r2SCAN molecular dynamics run on (111) face of silicon with Br at a coverage of 5.2 nm⁻² substituting for H in an original termination of one H per outermost atom, recoil ejection of SiBr from the surface, kick along the outward normal to the group SiBr as a whole, which has 3 Si-Si bonds to the surface and whose Si lies 2.23 Å below the highest atom, 1.15 nm² cell at 0 K, one trajectory after a recoil of 16.42 eV finished: force pulling the SiBr back (at 82.49 fs) = 1.61 eV/Å, force pulling the SiBr back (at 95.69 fs) = 1.02 eV/Å